Simulation summary

With PBEsol ΔSCF on r2SCAN+rVV10 geometries, we obtain for a P atom (bonded to 3 Cl, and to 2 Si of the surface) of intact adsorbed PCl3 on bare NiSi(010), in the setting Pnma, whose b is the shortest axis (coverage 0.89 per nm²) (remark: not checked against measurements; the thin slab distorts; the surface is metastable, as it has a lower form; at best metastable, as a reacted form is lower) a core-level P 2p3/2 binding-energy shift (relative to P bonded to 3 Cl in gaseous PCl3, after adding the adsorbate-free surface's work function) of -4.05 eV.
With r2SCAN ΔSCF on r2SCAN+rVV10 geometries, we obtain for a P atom (bonded to 3 H, and to Hf of the surface) of intact adsorbed PH3 on fluorinated m-HfO₂(001) with 7.6 bridging F/nm² (adsorbed at a surface density of 0.95 × 10¹⁴ per cm²) (remark: not checked against measurements; one of several forms of this termination; the surface is metastable, as it has a lower form) a core-level P 2p3/2 binding-energy shift (relative to P bonded to 3 H in gaseous PH3) of 0.13 eV, an initial-state part of the P 2p3/2 shift (relative to P bonded to 3 H in gaseous PH3) of 1.64 eV and a final-state (screening) part of the P 2p3/2 shift (relative to P bonded to 3 H in gaseous PH3) of -1.51 eV.